Calculated properties

DD-PBE0 on HSE06 geometries gives a defect pair of Be substituting for Ga and As on the Ga site (Be_{Ga}–As_{Ga}) in cubic GaAs (charge 0, spin 1/2, about Cs symmetry, nucleus: As with 4 As at 2.52 to 2.58 Å, part of the defect, 2.58 Å from the atom with the most spin) (remark: the isotropic part lacks core polarization) a ⁷⁵As isotropic hyperfine coupling constant a_iso of 2554 MHz and a ⁷⁵As anisotropic hyperfine constant b (A∥ = a + 2b) of 2.34 MHz.
DFT-HSE06 gives a defect pair of F substituting for O and As substituting for Ge (F_{O}–As_{Ge}) in rutile GeO2 (P4_2/mnm) (charge +1, spin 1/2, about Cs symmetry, nucleus: As with 5 O at 1.78 to 1.94 Å, part of the defect and with the most spin) (remark: this charge is never the stable one; the isotropic part lacks core polarization; in a test radical the isotropic part was over 25% off the all-electron value) a ⁷⁵As isotropic hyperfine coupling constant a_iso of 6979 MHz and a ⁷⁵As anisotropic hyperfine constant b (A∥ = a + 2b) of 60.4 MHz.
DFT-HSE06 predicts that a defect pair of Hf substituting for Si and As substituting for Si (Hf_{Si}–As_{Si}) in alpha-quartz SiO2 (charge 0, spin 1/2, about C1 symmetry, nucleus: As with 4 O at 1.72 to 1.86 Å, part of the defect and with the most spin) (remark: this charge is never the stable one; the isotropic part lacks core polarization; in a test radical the isotropic part was over 25% off the all-electron value) has a ⁷⁵As isotropic hyperfine coupling constant a_iso of 4028 MHz and a ⁷⁵As anisotropic hyperfine constant b (A∥ = a + 2b) of 105 MHz.
DD-PBE0 on HSE06 geometries gives a defect pair of Ca substituting for Ga and As substituting for N (Ca_{Ga}–As_{N}) in alpha-GaN (charge +2, spin 1/2, about C1 symmetry, nucleus: As with 1 N at 1.88 Å and 2 Ga at 2.36 to 2.38 Å, part of the defect and with the most spin) (remark: the isotropic part lacks core polarization) a ⁷⁵As isotropic hyperfine coupling constant a_iso of 74.7 MHz and a ⁷⁵As anisotropic hyperfine constant b (A∥ = a + 2b) of 173 MHz.